Computed values

Within r2SCAN, a (810)-oriented Ti3BO surface [Pnma] is found to have a WF of 3.34 eV.
a (331)-oriented MgFeRh2 surface [Fm-3m] was studied in r2SCAN, where its WF equals 4.09 eV.
Within r2SCAN, a (10-1)-oriented Sc8ThGe2S8 surface [C2] is found to have a WF of 3.28 eV.
Within r2SCAN, a (20-1)-oriented Sc4Ti2C5 surface [C2/m] is found to have a WF of 2.36 eV.
As measured, VB2 (P6/mmm) has a work function of 3.88 eV (probably effective work function, thermionic emission). Within r2SCAN, a (10-11)-oriented AlB2-type VB2 surface [P6/mmm] is found to have a WF of 4.68 eV.
a (131)-oriented Fe3Co2B2 surface [Cmmm] was studied in r2SCAN, where its WF equals 4.48 eV.
Within r2SCAN, a (10-17)-oriented Mg3B2O2 surface [R-3m] is found to have a WF of 2.28 eV.
a (001)-oriented CaOs2Si2 surface [I4/mmm] was studied in r2SCAN, where its WF equals 2.37 eV.
a (111)-oriented TaNi surface [Cmcm] (nonmagnetic calculation) was studied in r2SCAN, where its WF equals 4.53 eV.
a (001)-oriented Zr2RuPd2Pb2 surface [I4/mmm] was studied in r2SCAN, where its WF equals 4.27 eV.
Within r2SCAN+rVV10, a (10-17)-oriented YThN2 surface [R-3m] is found to have a WF of 2.52 eV.
Within r2SCAN, the (132) surface of BaSc3O5 [Cmcm] is found to have a WF of 2.40 eV.
Within r2SCAN, the (0001) surface of PbHf3N2 [P63/mmc] is found to have a WF of 4.54 eV.
Within r2SCAN, a (01-12)-oriented Sc3WRu4 surface [R-3m] is found to have a WF of 3.39 eV.
Within r2SCAN, the (111) surface of Co3Si [Fm-3m] is found to have a WF of 4.92 eV.
a (11-22)-oriented Ni4As3P2 surface [P-6m2] (nonmagnetic calculation) was studied in r2SCAN, where its WF equals 5.03 eV.
a (0001)-oriented InHf3Se6 surface [P-31m] was studied in r2SCAN+rVV10, where its WF equals 3.92 eV.
Within r2SCAN+rVV10, the (101) surface of SrNb2Se4 [P21/m] is found to have a WF of 4.36 eV.
Within r2SCAN+rVV10, the (001) surface of NaLi4Ti4Ga6 [P4/mmm] is found to have a WF of 2.62 eV.
The (10-10) surface of Cu3Ga [P63/mmc] was studied in r2SCAN+rVV10, where its WF equals 4.66 eV.
Within r2SCAN, a (10-10)-oriented CuSe surface [P63mc] is found to have a WF of 5.51 eV.
a (0001)-oriented Ni3Ga2Al surface [P6/mmm] (nonmagnetic calculation) was studied in r2SCAN, where its WF equals 4.40 eV.
a (0001)-oriented YSnSb4Te4 surface [R-3m] was studied in r2SCAN, where its WF equals 5.54 eV.
a (221)-oriented Hf2TaSi2 surface [P4/mbm] was studied in PBEsol, where its WF equals 4.12 eV.
a (10-11)-oriented Ta8Nb4N11 surface [R-3m] was studied in r2SCAN, where its WF equals 4.98 eV.
The (118) surface of TiPt5Si [I4/mmm] was studied in r2SCAN, where its WF equals 5.29 eV.
Within r2SCAN, the (113) surface of Ta8CuAu3 [P4/mmm] is found to have a WF of 4.37 eV.
a (112)-oriented Sc2TiAl6 surface [I41/amd] was studied in r2SCAN, where its WF equals 3.87 eV.
a (110)-oriented MgZrCo4 surface [F-43m] was studied in r2SCAN, where its WF equals 4.10 eV.
a (010)-oriented LaCu3 surface [Immm] was studied in r2SCAN+rVV10, where its WF equals 2.39 eV.
Within r2SCAN, a (103)-oriented Ru2AlSi2 surface [P4/mmm] is found to have a WF of 4.79 eV.
a (31-1)-oriented La2Sc3O7 surface [C2/m] was studied in r2SCAN, where its WF equals 2.12 eV.